Simulation summary

With a collision-limit estimate on ωB97M-V//PBE0-D3(BJ), we obtain for the gas-phase reaction AlCpCl2 → AlCpCl + Cl (remark: not checked against measurements) a log10 of an upper bound on the high-pressure rate constant in s⁻¹ (200 °C) of -36.1, a log10 of an upper bound on the high-pressure rate constant in s⁻¹ (300 °C) of -26.8 and a log10 of an upper bound on the high-pressure rate constant in s⁻¹ (400 °C) of -20.4. With a collision-limit estimate on r2SCAN-D4//PBE0-D3(BJ), we obtain for the gas-phase reaction WOCl4(SMe2) → WOCl4 + Me2S (remark: not checked against measurements) a log10 of an upper bound on the high-pressure rate constant in s⁻¹ (200 °C) of 10.9, a log10 of an upper bound on the high-pressure rate constant in s⁻¹ (300 °C) of 12.2 and a log10 of an upper bound on the high-pressure rate constant in s⁻¹ (400 °C) of 13.0. Calculations on the gas-phase reaction B(OiPr)3 → B(OiPr)2 + OiPr with a collision-limit estimate on r2SCAN-D4//PBE0-D3(BJ) (remark: not checked against measurements) yield a log10 of an upper bound on the high-pressure rate constant in s⁻¹ (200 °C) of -37.7, a log10 of an upper bound on the high-pressure rate constant in s⁻¹ (300 °C) of -27.4 and a log10 of an upper bound on the high-pressure rate constant in s⁻¹ (400 °C) of -20.1. With a collision-limit estimate on ωB97M(2)//PBE0-D3(BJ), we obtain for the gas-phase reaction HfCl3(NiPr2) → HfCl3 + NiPr2 (remark: not checked against measurements) a log10 of an upper bound on the high-pressure rate constant in s⁻¹ (200 °C) of -26.2, a log10 of an upper bound on the high-pressure rate constant in s⁻¹ (300 °C) of -18.2 and a log10 of an upper bound on the high-pressure rate constant in s⁻¹ (400 °C) of -12.5.